crystal	space group	method	free-carrier plasma frequency [eV]	√⟨v_F²⟩ [×10⁵ m/s]	ρλ [×10⁻¹⁶ Ω m²]	lowest free-carrier plasma energy [eV]	ħω_p (max) [eV]	ρλ along the most favorable axis [×10⁻¹⁶ Ω m²]
Pd3B	Imm2	r²SCAN	5.29	6.95	12.7	4.70	5.70	11.1
Sr2Pt3CuGe4	P-4m2	r²SCAN	4.64	6.27	15.0	3.19	5.22	11.7
ordered LaTe0.75S0.25	Cmmm	r2SCAN+rVV10	2.42	4.07	36.7	1.84	2.99	25.2
SnBiSb2	P4/mmm	r2SCAN+rVV10	8.46	14.2	10.2	8.20	8.59	9.97